Simulation summary

Formula  Space group  Method  Result
TiNbB  Cmcm  linear response in PBEsol  electron-phonon coupling constant λ 0.63
double perovskite Ba2YMoO6  -  DFT-r2SCAN  elastic shear modulus 72 GPa; Young's modulus 186 GPa